Computed values

We ran DFT (PBE) on a sheet of InSbSeTe2 (remark: doubtful) and found that its ionization potential is 5.42 eV.
We ran revPBE on a freestanding sheet of BiNbS₂Se₂ and found that its ionization potential is 5.68 eV.
When a freestanding sheet of GaSbSTe₂ is calculated with DFT (r2SCAN) (remark: doubtful), the ionization potential is 5.68 eV.
We ran SCAN on a sheet of GaTe and found that its ionization potential is 5.47 eV.
We ran RPBE on a freestanding sheet of GaP and found that its ionization potential is 5.19 eV.
When a freestanding sheet of MnBi₂Te₄ (+1.5% biaxial strain in its plane) is calculated with DFT (PBE), the ionization potential is 4.75 eV.
We ran HSE06@PBE on a freestanding sheet of Al₆Se₅S and found that its ionization potential is 6.31 eV.
We ran rVV10 on a freestanding sheet of GeBi₂Se₂Te₂ (remark: doubtful) and found that its ionization potential is 6.00 eV.
We ran optB86b-vdW on a freestanding sheet of WTe₂ (+1% biaxial strain in its plane) and found that its ionization potential is 4.90 eV.
We ran hybrid DFT (HSE06) on a freestanding sheet of VReS₄ and found that its ionization potential is 6.10 eV.
When a freestanding sheet of HfZrTiSe₆ (+0.75% biaxial strain in its plane) is calculated with LAK, the ionization potential is 6.01 eV.
We ran DFT (PBE) on a freestanding sheet of CdSn₃O₄ (remark: doubtful) and found that its ionization potential is 5.16 eV.